DFT results

[OFR2] tetragonal TiTaGe in I4/mmm, #139: calculated band gap = 0.00 eV
[PBEsol] tetragonal Ca2ZnNSb in P4/mmm, #123: lowest optical phonon at the zone centre (negative if imaginary) = 44.40 cm⁻¹
[G0W0+BSE] MoCdInF6 in P312: binding energy of the lowest direct exciton = 3.199 eV, energy of the lowest bright exciton = 3.108 eV
[AM05] trigonal Cd2Zn2STe3 in P3m1, #156 (remark: doubtful: the gap is so narrow that the bands may be inverted): hole mass (harmonic mean over directions) = 0.182 m_e
[MACE-MPA-0 (machine-learned potential)] beta-NbNO: formation energy = -1.77 eV per atom
[r2SCAN+D3(BJ)] Mg3S2Se in Immm (remark: without LO-TO splitting): highest zone-center phonon = 291 cm⁻¹
[LDA] orthorhombic Li3NbSe2Te2 in Cmm2, #35: calculated band gap = 1.69 eV
[HISS] trigonal HfTi2S5Se in P3m1, #156, lattice fixed to that of HfZr2S5Se: calculated smallest direct gap = 1.165 eV